Calculated properties

[SOGGA11] Zr2SSeTe2 [P3m1, #156]: electronic DOS in a window of about ±0.2 eV centered on the Fermi energy = 0.176 states/eV per atom
[LDA (VWN)] Ru2VTiSi4 [P4/mmm, #123], constrained to the TiVNi2Si4 lattice: electronic DOS in a window of about ±0.2 eV centered on the Fermi energy = 0.766 states/eV per atom, degree of spin polarisation around E_F = 5.44 %, largest atomic spin magnetic moment = 0.387 μ_B